Tl2Ni2O7 (space group Fd-3m) by DFT-r2SCAN → net magnetic moment 0.00 μB per atom